DFT results

[r2SCAN+rVV10] K6IBr5 [C2/m]: K root mean square displacement (1D RMSD) at 298 K = 0.168 Å, I root mean square displacement (1D RMSD) at 298 K = 0.163 Å, Br root mean square displacement (1D RMSD) at 298 K = 0.166 Å
[DFT-r2SCAN] Gd3MnGaS7 [P63]: Gd root mean square displacement (1D RMSD) at 298 K = 0.092 Å, Mn root mean square displacement (1D RMSD) at 298 K = 0.098 Å, Ga root mean square displacement (1D RMSD) at 298 K = 0.089 Å, S root mean square displacement (1D RMSD) at 298 K = 0.090 Å
[DFT-r2SCAN] orthorhombic NiSiTi: Ti root mean square displacement (1D RMSD) at 298 K = 0.062 Å, Ni root mean square displacement (1D RMSD) at 298 K = 0.063 Å, Si root mean square displacement (1D RMSD) at 298 K = 0.063 Å
[DFT-r2SCAN] fluorite-type BaF2: Ba root mean square displacement (1D RMSD) at 298 K = 0.091 Å, F root mean square displacement (1D RMSD) at 298 K = 0.114 Å
[DFT-r2SCAN] In2SnO5 [Cmcm]: In root mean square displacement (1D RMSD) at 298 K = 0.067 Å, Sn root mean square displacement (1D RMSD) at 298 K = 0.062 Å, O root mean square displacement (1D RMSD) at 298 K = 0.090 Å
[DFT-r2SCAN] Cs2F6Th [Immm, no. 71]: Cs root mean square displacement (1D RMSD) at 298 K = 0.139 Å, Th root mean square displacement (1D RMSD) at 298 K = 0.101 Å, F root mean square displacement (1D RMSD) at 298 K = 0.148 Å
[r2SCAN+rVV10] CsS4TlY2 [P-6m2, no. 187]: Cs root mean square displacement (1D RMSD) at 298 K = 0.119 Å, Tl root mean square displacement (1D RMSD) at 298 K = 0.146 Å, Y root mean square displacement (1D RMSD) at 298 K = 0.088 Å, S root mean square displacement (1D RMSD) at 298 K = 0.094 Å
[r2SCAN+rVV10] AsO5V [P21/c, no. 14]: V root mean square displacement (1D RMSD) at 298 K = 0.078 Å, As root mean square displacement (1D RMSD) at 298 K = 0.074 Å, O root mean square displacement (1D RMSD) at 298 K = 0.097 Å
[DFT-r2SCAN] AlMn2Si [I4/mmm, no. 139]: Mn root mean square displacement (1D RMSD) at 298 K = 0.071 Å, Al root mean square displacement (1D RMSD) at 298 K = 0.071 Å, Si root mean square displacement (1D RMSD) at 298 K = 0.071 Å
[r2SCAN+U] NiO3Pd [R-3, no. 148]: Ni root mean square displacement (1D RMSD) at 298 K = 0.063 Å, Pd root mean square displacement (1D RMSD) at 298 K = 0.050 Å, O root mean square displacement (1D RMSD) at 298 K = 0.068 Å
[DFT-r2SCAN] Ca3N2 [C2/m]: Ca root mean square displacement (1D RMSD) at 298 K = 0.098 Å, N root mean square displacement (1D RMSD) at 298 K = 0.099 Å
[r2SCAN+U] Ba8O22V7 [C2/m, no. 12]: Ba root mean square displacement (1D RMSD) at 298 K = 0.093 Å, V root mean square displacement (1D RMSD) at 298 K = 0.072 Å, O root mean square displacement (1D RMSD) at 298 K = 0.109 Å
[DFT-r2SCAN] BiIn2O6Sc [R3, no. 146]: Bi root mean square displacement (1D RMSD) at 298 K = 0.078 Å, Sc root mean square displacement (1D RMSD) at 298 K = 0.072 Å, In root mean square displacement (1D RMSD) at 298 K = 0.071 Å, O root mean square displacement (1D RMSD) at 298 K = 0.086 Å
[r2SCAN+rVV10] LaScSe3 [Pnma, no. 62]: La root mean square displacement (1D RMSD) at 298 K = 0.095 Å, Sc root mean square displacement (1D RMSD) at 298 K = 0.091 Å, Se root mean square displacement (1D RMSD) at 298 K = 0.089 Å
[DFT-r2SCAN] CuPtGaO4 [Imma]: Cu root mean square displacement (1D RMSD) at 298 K = 0.105 Å, Pt root mean square displacement (1D RMSD) at 298 K = 0.053 Å, Ga root mean square displacement (1D RMSD) at 298 K = 0.065 Å, O root mean square displacement (1D RMSD) at 298 K = 0.070 Å
[DFT-r2SCAN] BeN2Sn [Pna21, no. 33]: Be root mean square displacement (1D RMSD) at 298 K = 0.072 Å, Sn root mean square displacement (1D RMSD) at 298 K = 0.059 Å, N root mean square displacement (1D RMSD) at 298 K = 0.064 Å
[DFT-r2SCAN] F6K3NO3Si [P63/mmc, no. 194]: K root mean square displacement (1D RMSD) at 298 K = 0.146 Å, Si root mean square displacement (1D RMSD) at 298 K = 0.115 Å, N root mean square displacement (1D RMSD) at 298 K = 0.126 Å, O root mean square displacement (1D RMSD) at 298 K = 0.146 Å, F root mean square displacement (1D RMSD) at 298 K = 0.163 Å
[DFT-r2SCAN] Cr4CuMnS8 [F-43m, no. 216]: Cu root mean square displacement (1D RMSD) at 298 K = 0.097 Å, Mn root mean square displacement (1D RMSD) at 298 K = 0.088 Å, Cr root mean square displacement (1D RMSD) at 298 K = 0.081 Å, S root mean square displacement (1D RMSD) at 298 K = 0.083 Å
[r2SCAN+rVV10] K3S3Sb [P213, no. 198]: K root mean square displacement (1D RMSD) at 298 K = 0.156 Å, Sb root mean square displacement (1D RMSD) at 298 K = 0.137 Å, S root mean square displacement (1D RMSD) at 298 K = 0.145 Å
[DFT-r2SCAN] Li2MgSi [P-43m, no. 215]: Li root mean square displacement (1D RMSD) at 298 K = 0.153 Å, Mg root mean square displacement (1D RMSD) at 298 K = 0.103 Å, Si root mean square displacement (1D RMSD) at 298 K = 0.095 Å
[r2SCAN+rVV10] HI [C2/c, no. 15]: H root mean square displacement (1D RMSD) at 298 K = 0.300 Å, I root mean square displacement (1D RMSD) at 298 K = 0.213 Å
[DFT-r2SCAN] LaCu2O4 [C2/c]: La root mean square displacement (1D RMSD) at 298 K = 0.070 Å, Cu root mean square displacement (1D RMSD) at 298 K = 0.070 Å, O root mean square displacement (1D RMSD) at 298 K = 0.082 Å
[r2SCAN+U] Ga2InMoO6 [C2/c, no. 15]: In root mean square displacement (1D RMSD) at 298 K = 0.067 Å, Ga root mean square displacement (1D RMSD) at 298 K = 0.066 Å, Mo root mean square displacement (1D RMSD) at 298 K = 0.059 Å, O root mean square displacement (1D RMSD) at 298 K = 0.078 Å
[DFT-r2SCAN] CMn2 [Pnnm, no. 58]: Mn root mean square displacement (1D RMSD) at 298 K = 0.067 Å, C root mean square displacement (1D RMSD) at 298 K = 0.067 Å